First-principles data

compound, symmetry, functional, lowest optical phonon at the zone centre (negative if imaginary) [cm⁻¹]
WTi, "Fd-3m, no. 227", HSE, 139.1